Computed values

According to DFT (r2SCAN), potassium copper selenide (KCuSe) [P63/mmc] has a minimum directional electron effective mass of 0.10 m_e, a largest principal value of the conduction-band effective mass tensor of 0.46 m_e, an electron density-of-states effective mass of 0.16 m_e, a vertical energy gap from the conduction band edge to the next band up of 0.95 eV, a minimum energy separation to the next conduction band for states near the CBM of 0.82 eV and a hole effective mass in the lightest direction of 0.34 m_e. At the DFT (r2SCAN) level, ZrBrCl [C2/m] shows a minimum directional electron effective mass of 0.35 m_e, an electron density-of-states effective mass of 7.63 m_e, a vertical energy gap from the conduction band edge to the next band up of 1.02 eV, a minimum energy separation to the next conduction band for states near the CBM of 0.53 eV, a hole effective mass in the lightest direction of 1.02 m_e and a maximum eigenvalue of the hole effective-mass tensor of 1.69 m_e. At the a calculation of effective masses (r2SCAN on HSE06's structure, without spin-orbit coupling) level, indium chromium oxide (In5Cr3O12) [I213] shows a minimum directional electron effective mass of 0.34 m_e, a largest principal value of the conduction-band effective mass tensor of 0.34 m_e, an electron density-of-states effective mass of 0.21 m_e, a vertical energy gap from the conduction band edge to the next band up of 1.24 eV, a minimum energy separation to the next conduction band for states near the CBM of 1.13 eV and an energy separation between the CBM and the opposite-spin conduction band edge of 0.11 eV. According to DFT (r2SCAN), sodium manganese antimonide (NaMnSb) [P4/nmm] has a minimum directional electron effective mass of 1.15 m_e, a largest principal value of the conduction-band effective mass tensor of 1.20 m_e, an electron density-of-states effective mass of 2.29 m_e, a vertical energy gap from the conduction band edge to the next band up of 0.00 eV, a minimum energy separation to the next conduction band for states near the CBM of 0.00 eV and a hole effective mass in the lightest direction of 0.44 m_e.